L12 VIr3, Ti-for-vanadium substitution, 1 out of 8 by LDA (remark: doubtful: it includes the strain energy of another functional's geometry) → energy of substitution -1.14 eV
InVO4-V, Ni-for-vanadium substitution, 1 out of 4 by PBEsol → theoretical width of the largest electronic gap close to E_F 0.826 eV, theoretical gap between the highest occupied and lowest unoccupied levels 0.000 eV